Crystal; Symmetry; Case; Method; Result
tetragonal tungsten disilicide; -; neutral vacancy on the W sublattice (VW), 27-atom cell; DFT-PBEsol; density of states within about 0.4 eV of the Fermi level 0.166 states/eV per atom
GeSi₂N₄; P2₁/m; (010) slab, 7.4 Å film; GLLB-SC; calculated band gap 2.52 eV
Ga₂NAs; R3m; (112̄0) slab, 5.4 Å film; DFT-PBEsol; "mean distance to the nearest neighbour 2.041 Å; distance between the film's outermost nuclei 4.530 Å; shortest distance between two atoms 1.869 Å"
full-Heusler LiPd₂Ge; -; (110) slab, 8.5 Å film; DFT (LDA); density of states within about 0.2 eV of the Fermi level 0.387 states/eV per atom